[GGA-PBEsol] MgCdSn2As4 (I-4): bulk modulus = 53 GPa
[rev-vdW-DF2] Al2NP (R3m): bulk modulus = 110 GPa
[DFT-LDA] half-Heusler HfRhBi: bulk modulus = 150 GPa
[GGA-PBEsol] Mg2SiSe4 (Fd-3m): bulk modulus = 64 GPa
[GGA-PBEsol] TiSi3O8 (C2/m): bulk modulus = 275 GPa
[GGA-PBEsol] SnGe2Si2 (Imm2): bulk modulus = 70 GPa
[r²SCAN] Ti2Co3Al (P4/mmm): bulk modulus = 170 GPa
[GGA-PBEsol] MgScIrNi (F-43m): bulk modulus = 138 GPa
[GGA-PBEsol] Mg2LiCuV2O8 (Amm2): bulk modulus = 115 GPa
[GGA-PBEsol] Ga2AlBN4 (R3m): bulk modulus = 215 GPa
[PET-OMAD-S (machine-learned potential)] PbGe5 (P63mc): bulk modulus = 53 GPa
[WC] TaNi (P4/mmm): bulk modulus = 244 GPa
[GGA-PBEsol] Ru3Al2Sn (P-3m1): bulk modulus = 215 GPa
[DFT-LDA] PbAg2Se2 (P-3m1): bulk modulus = 71 GPa
[SevenNet-0 (machine-learned potential)] Sc2RuPd (P4/mmm): bulk modulus = 140 GPa
[PET-OMAD-S (machine-learned potential)] Hf2Zr4Ga3N3 (P1): bulk modulus = 141 GPa